Simulation summary

platinum indium tin oxide (PtIn2SnO6) [R3], constrained to the NiIn2SnO6 lattice; DFT-r2SCAN; theoretical VBM–CBM gap: 0.00 eV
Ca4ClFN4 [C2]; DFT-PBEsol; electronic density of states near the Fermi level (within about 0.2 eV): 0.339 states/eV per atom